Computed values

Q: What does r2SCAN with HSE06 band edges give for interstitial strontium in scheelite strontium tungstate (remark: further charges may be stable)?
A: The (1+/2+) CTL above the VBM is 4.04 eV, the (1+/2+) CTL below the CBM is 2.00 eV, the (0/1+) CTL above the VBM is 4.82 eV and the donor ionization energy (0/1+) is 1.22 eV.

Task: estimate the DFT-HSE06 result for a (111)-oriented surface of SrCa5O6 (#12) (Ca2O2-terminated, with Ca2O2 beneath, from the bulk band edges).
Answer: ionisation energy 5.11 eV

Task: estimate the DFT-r2SCAN result for a (10-1)-oriented surface of Y4In2O (#11) (In-terminated, with 3 Y beneath).
Answer: surface formation energy 0.89 J m⁻²

Q: What does DFT-r2SCAN give for a neutral vacancy on the phosphorus sublattice in RhPSe (#198) (P-rich limit) (remark: ends as Se on P's site beside a vacancy of Se)?
A: The ΔE_f is 3.00 eV.

Task: estimate the r2SCAN with HSE06 band edges result for Nb on Mo's site in In2MoO6 (P42/mnm).
Answer: zero-phonon line for electron capture in charge state 0 1.54 eV, reorganization energy for electron capture by the q = 0 defect 0.93 eV, average phonon energy for electron capture in charge state 0 47 meV, lower-bound estimate of the Huang–Rhys parameter S for electron trapping in charge state 0 20.0, classical nonradiative multiphonon (NMP) barrier for electron capture in charge state 0 0.10 eV and luminescence peak if a centre of charge 0 captures an electron radiatively 0.60 eV

Q: What does r2SCAN with HSE06 band edges give for bromine replacing sulfur in shandite-type Co3InSnS2?
A: The (0/1+) CTL above the VBM is 0.71 eV and the donor ionization energy (0/1+) is 0.01 eV.

Task: estimate the r2SCAN+rVV10 with HSE06 band edges result for rhenium replacing molybdenum in 3R-molybdenum sulfide selenide (optimal growth conditions for forming the defect).
Answer: charge-state +1 formation energy (E_F at the VB maximum) 0.01 eV and charge-state 0 formation energy (E_F at the VB maximum) 1.20 eV

Q: What does r2SCAN+rVV10 with HSE06 band edges give for indium replacing cadmium in Cd2TeSe (#115) (optimal growth conditions for forming the defect)?
A: The charge-state +1 formation energy (E_F at the VB maximum) is -0.91 eV, the charge-state 0 formation energy (E_F at the VB maximum) is 0.43 eV and the charge-state -1 formation energy (E_F at the VB maximum) is 2.58 eV.